With HSE06 hybrid DFT, we obtain for Al on Mg's site next to B on Mg's site in MgO in Fm-3m (in its lowest form at each charge) (remark: not checked against measurements) an E(2+/+) - E_VBM of 5.43 eV, a rate of change with pressure of E_T − E_V for the (+2/+1) level of -13 meV/GPa and a pressure coefficient of the (+2/+1) transition level relative to the conduction band, as depth below the CBM of 78 meV/GPa.